When a C49-TiSi2(001) slab (d_slab = 10.6 Å) is calculated with PBEsol, the DOS within ~0.2 eV of EF is 0.319 states/eV per atom.